Simulation summary

Calculations on a Zn atom (bonded to 4 O; to 5 O without the defect; 3.51 Å from the defect) at an O vacancy (charge +2; the missing O was bonded to 2 Ga and 1 Zn; nearest metals Zn at 2.0 Å, Ga at 2.4 Å, Ga at 3.0 Å, Zn at 3.5 Å and In at 3.6 Å) in amorphous oxide with a metal composition of In:Ga:Zn = 1:4:1 with LAK on r2SCAN geometries (remark: such values missed their lab check; a learned potential made the glass) yield a C_Q (e²qQ/h) of ⁶⁷Zn of 33.2 MHz.
With HSE06 on r2SCAN geometries, we obtain for a Zn atom (bonded to 5 O; 2.56 Å from the defect) at interstitial H (charge +1; as a hydroxyl; nearest metals In at 2.4 Å, Zn at 2.4 Å, Zn at 2.5 Å, Zn at 2.6 Å and Zn at 2.7 Å) in amorphous oxide with a metal composition of In:Ga:Zn = 2:1:3 (remark: such values missed their lab check; a learned potential made the glass) a C_Q (e²qQ/h) of ⁶⁷Zn of -7.8 MHz.
With HSE06 on r2SCAN geometries, we obtain for a Zn atom (bonded to 3 O; to 4 O without the defect; 3.22 Å from the defect) at interstitial H (charge -1; as a hydroxyl; nearest metals Ga at 2.5 Å, Zn at 2.5 Å, Zn at 2.6 Å, Ga at 2.7 Å and In at 2.9 Å) in amorphous oxide with a metal composition of In:Ga:Zn = 1:3:2 (remark: such values missed their lab check; a learned potential made the glass; metals trap two of the electrons, and in HSE06 such forms are almost never as stable as charge +1; includes a lasting rearrangement of the glass) a C_Q (e²qQ/h) of ⁶⁷Zn of 28.2 MHz.
With LAK on r2SCAN geometries, we obtain for a Zn atom (bonded to 4 O at 1.92 to 2.08 Å) (the lower in coupling of 2 such) in amorphous oxide of Ga and Zn in the atomic ratio 1:5 (defect-free, quenched sample 4) (remark: such values missed their lab check; a learned potential made the glass) a C_Q (e²qQ/h) of ⁶⁷Zn of -22.5 MHz.
With r2SCAN with semicore states, we obtain for a Zn atom (bonded to 4 O at 1.83 to 2.07 Å) in amorphous oxide of In and Zn in the atomic ratio 1:2 (defect-free, quenched sample 6) (remark: such values missed their lab check; a learned potential made the glass) a C_Q (e²qQ/h) of ⁶⁷Zn of -28.0 MHz.
With HSE06 on r2SCAN geometries, we obtain for a Zn atom (bonded to 3 O; to 4 O without the defect; 3.72 Å from the defect) at an O vacancy holding one H (charge -1; as H on metal; the missing O was bonded to 2 Ga and 2 Zn; nearest metals Ga at 1.8 Å, Zn at 2.1 Å, Zn at 2.1 Å, Ga at 2.4 Å and Ga at 3.3 Å) in amorphous oxide of Ga and Zn in the atomic ratio 2:1 (remark: such values missed their lab check; a learned potential made the glass; metals trap two of the electrons; includes a lasting rearrangement of the glass) a C_Q (e²qQ/h) of ⁶⁷Zn of 56.8 MHz.
With DFT-r2SCAN, we obtain for a Zn atom (bonded to 5 O; 3.63 Å from the defect) at an O vacancy holding one H (charge +1; as H on metal; the missing O was bonded to 1 Ga and 2 Zn; nearest metals Ga at 1.8 Å, Zn at 2.1 Å, Zn at 2.8 Å, Zn at 3.2 Å and Zn at 3.3 Å) in amorphous oxide with a metal composition of In:Ga:Zn = 1:1:4 (remark: such values missed their lab check; a learned potential made the glass) a C_Q (e²qQ/h) of ⁶⁷Zn of -20.5 MHz and an electric field gradient asymmetry parameter of 0.83.
Calculations on a Zn atom (bonded to 4 O; 3.47 Å from the defect) (the lower in coupling of 2 such) at an O vacancy holding one H (charge -1; as H on metal; the missing O was bonded to 2 Ga and 1 Zn; nearest metals Ga at 1.2 Å, Ga at 1.8 Å, Zn at 2.1 Å, Ga at 3.4 Å and Ga at 3.7 Å) in amorphous oxide of Ga and Zn in the atomic ratio 1:1 with LAK on r2SCAN geometries (remark: such values missed their lab check; a learned potential made the glass; metals trap two of the electrons; the sign means little, as η is near 1) yield a C_Q (e²qQ/h) of ⁶⁷Zn of 19.3 MHz.